Computed values

Crystal & Symmetry & Case & Method & Remark & Result \\
\hline
triclinic Ga$_5$InSb$_6$ & P1 & $\mathrm{Pb_{In}}$, 1 in 4 & r2SCAN & - & calculated energy separation between the highest filled and lowest empty states 0.000 eV \\
monoclinic MgSn$_4$Te$_5$ & C2/m & $\mathrm{Pb_{Sn}}$ (site 2 of 2), 1 in 12 & HSE06 & - & calculated energy separation between the highest filled and lowest empty states 0.196 eV \\
In3AlAs2Sb2 & Pmm2 & Se substituting for As (next to 4 In), 1 in 8 & LDA & - & calculated energy separation between the highest filled and lowest empty states 0.000 eV \\
CsH4MnO2F4 & C2/c & neutral H vacancy (site 2 of 2), 24-atom cell & DD-RSH-CAM & - & calculated energy separation between the highest filled and lowest empty states 7.272 eV; total spin magnetic moment of the cell 7 μ_B; maximum local spin moment 3.860 μ_B \\
double perovskite CoNbO$_6$Sr$_2$ & Fm$\bar{3}$m & $\mathrm{Hf_{Nb}}$, 1 in 4 & r2SCAN+rVV10 & doubtful: the cells may be in different spin or electronic states, so their differences needn't come from the stated change & calculated energy separation between the highest filled and lowest empty states 0.000 eV \\
AuCoO2 & P63/mmc & Mn substituting for Co, 1 in 8 & BEEF-vdW & - & calculated energy separation between the highest filled and lowest empty states 0.000 eV \\
tetragonal As$_2$Cd & I4$_1$22 & $\mathrm{Mn_{As}}$, 1 in 16 & r2SCAN & - & calculated energy separation between the highest filled and lowest empty states 0.000 eV \\
α-As$_2$Te$_3$ & C2/m & $\mathrm{Zr_{Te}}$ (site 1 of 3), 1 in 18 & SCAN & - & calculated energy separation between the highest filled and lowest empty states 0.000 eV \\
triclinic O$_7$Sr$_2$V$_2$ & P$\bar{1}$ & $\mathrm{Va_{O}}^{×}$ (site 1 of 7), 44-atom cell & r2SCAN & - & calculated energy separation between the highest filled and lowest empty states 0.182 eV \\
orthorhombic B$_4$Mg & Pnma & $\mathrm{Se_{Mg}}$, 1 in 8 & mBJ & - & calculated energy separation between the highest filled and lowest empty states 0.000 eV \\
Cs2LiCrI6 & P-3m1 & neutral I interstitial, 30-atom cell & DD-r2SCANH & - & calculated energy separation between the highest filled and lowest empty states 1.889 eV; total spin magnetic moment of the cell 10 μ_B; maximum local spin moment 3.330 μ_B \\
trigonal CdSeTe$_5$Zn$_5$ & P3m1 & $\mathrm{I_{Se}}$, 1 in 4 & r2SCAN50 & - & calculated energy separation between the highest filled and lowest empty states 1.789 eV; maximum local spin moment 0.054 μ_B \\
tetragonal Li$_4$NpO$_5$ & I4/m & $\mathrm{Va_{Li}}^{×}$, 30-atom cell & HSE06 & - & calculated energy separation between the highest filled and lowest empty states 2.276 eV; total spin magnetic moment of the cell 2 μ_B; maximum local spin moment 0.950 μ_B \\
rhombohedral Cd$_3$GaInO$_6$ & R3m & $\mathrm{N_{O}}$ (site 5 of 6), 16.7% N & PBE0 & - & calculated energy separation between the highest filled and lowest empty states 0.000 eV; total spin magnetic moment of the cell 1 μ_B \\
tetragonal AgIn$_5$S$_4$Se$_4$ & P$\bar{4}$2m & $\mathrm{Va_{In}}^{×}$ (next to 4 S), 28-atom cell & HSE06 & - & calculated energy separation between the highest filled and lowest empty states 0.000 eV \\
trigonal Te & P3121 & - & r2SCAN & - & calculated energy separation between the highest filled and lowest empty states 0.141 eV \\
cubic CaCu$_3$O$_{12}$Sn$_4$ & Im$\bar{3}$ & $\mathrm{Va_{O}}^{×}$, 40-atom cell & r2SCAN+D3(BJ)-ATM & - & calculated energy separation between the highest filled and lowest empty states 0.094 eV \\
rhombohedral ordered Sn$_{0.1875}$Si$_{0.8125}$ & R3m & $\mathrm{Va_{Si}}^{×}$ (site 1 of 13), 48-atom cell & PBEsol & doubtful: it relaxed to a cell whose proportions differ from the given one's by over 8% & calculated energy separation between the highest filled and lowest empty states 0.000 eV \\
4H-CSi & - & $\mathrm{Ag_{Si}}$ (site 1 of 2), 6.25% Ag & PBEsol+D3 & - & calculated energy separation between the highest filled and lowest empty states 0.000 eV \\
tetragonal AgCd$_2$GaSe$_4$ & I$\bar{4}$2m & $\mathrm{Sb_{Se}}$, 1 in 16 & PBEsol & - & calculated energy separation between the highest filled and lowest empty states 0.000 eV \\
trigonal MoSe$_3$Te$_5$W$_3$ & P3m1 & $\mathrm{Sc_{W}}$ (next to 6 Se), 1 in 9 & r2SCAN & - & calculated energy separation between the highest filled and lowest empty states 0.000 eV \\
monoclinic Li$_2$Na$_2$O$_4$Ru & C2/m & $\mathrm{Hg_{Li}}$, 1 in 6 & PBEsol & not the ground state & calculated energy separation between the highest filled and lowest empty states 0.000 eV \\
trigonal FeHg$_3$Se$_9$Zn$_5$ & P31m & middle pair & PBEsol & doubtful: the moment doesn't fit the electron count, so bands are partly filled on this k-mesh & calculated energy separation between the highest filled and lowest empty states 0.000 eV \\
orthorhombic Ba$_3$OSi & Imma & $\mathrm{Va_{Si}}^{×}$, 30-atom cell & PBEsol & doubtful: the moment doesn't fit the electron count, so bands are partly filled on this k-mesh & calculated energy separation between the highest filled and lowest empty states 0.000 eV \\
Sc3In3Ga2N8 & P2/m & neutral Sc vacancy (site 2 of 2), 32-atom cell & N12-SX & - & calculated energy separation between the highest filled and lowest empty states 0.000 eV; total spin magnetic moment of the cell 3 μ_B; maximum local spin moment 0.270 μ_B \\
orthorhombic OSr$_2$Te & Cmcm & $\mathrm{Sb_{Te}}$, 1 in 8 & HISS & - & calculated energy separation between the highest filled and lowest empty states 1.173 eV; total spin magnetic moment of the cell 1 μ_B; maximum local spin moment 0.570 μ_B \\
Na2AuSn3 & P63/mmc & neutral Na vacancy (16-fold site), 24-atom cell & HSE06 & - & calculated energy separation between the highest filled and lowest empty states 0.000 eV \\
Pb4SnSe2Te3 & Fmm2 & Sb substituting for Pb (site 3 of 4), 1 in 12 & LDA & - & calculated energy separation between the highest filled and lowest empty states 0.000 eV \\
rhombohedral HfO$_3$Sr & R$\bar{3}$c & vanadium incorporated on the hafnium sublattice, 1 in 6 & B3PW91 & - & calculated energy separation between the highest filled and lowest empty states 2.686 eV; total spin magnetic moment of the cell 1 μ_B; maximum local spin moment 0.950 μ_B \\
FeRh2Se4 & P-1 & Al substituting for Fe, 1 in 4 & LDA & doubtful: the moment doesn't fit the electron count, so bands are partly filled on this k-mesh & calculated energy separation between the highest filled and lowest empty states 0.000 eV \\
cubic CuInNbRh & F$\bar{4}$3m & vanadium incorporated on the niobium sublattice, 1 in 8 & vdW-DF2 & - & calculated energy separation between the highest filled and lowest empty states 0.000 eV \\
cubic AlCoMn$_2$ & F$\bar{4}$3m & $\mathrm{Na_{Mn}}$ (next to 4 Co and 4 Mn), 1 in 16 & HSE06 & doubtful: the moment doesn't fit the electron count, so bands are partly filled on this k-mesh & calculated energy separation between the highest filled and lowest empty states 0.000 eV; total spin magnetic moment of the cell 62.25 μ_B; maximum local spin moment 3.798 μ_B \\